compound & space group & case & theory & remark & result \\
\hline
HBr + bare WC(0001) (W-terminated) system & - & coverage 1.14 per nm², reacted: split into Br (on W) and H (on W), 1 Br-H bond opened & rev-vdW-DF2 & the same calculation in r2SCAN+rVV10 missed its lab check; other products may be lower & reactive chemisorption energy, gas-phase reference (negative = exothermic) -3.49 eV \\
4H-SiC & P63mc & K on Si's site, 4H polytype, quasi-cubic (k) Si site, charge +1, 2 unpaired electrons, no free-carrier scattering, 1e20 defects/cm³ & r2SCAN + T-matrix and Boltzmann transport & this method missed its lab check on dopants that give free carriers; the defect's scattering is probably a little low; leaves out scattering by the defect's spin or reorientation & average phonon-defect scattering rate at 2 THz due to force-constant changes only 1.0 ns⁻¹; average phonon-defect scattering rate at 3 THz due to force-constant changes only 7.2 ns⁻¹; average phonon-defect scattering rate at 4 THz due to force-constant changes only 50 ns⁻¹; average phonon-defect scattering rate at 6 THz due to force-constant changes only 250 ns⁻¹; average phonon-defect scattering rate at 8 THz due to force-constant changes only 120 ns⁻¹; average phonon-defect scattering rate at 12 THz due to force-constant changes only 100 ns⁻¹ \\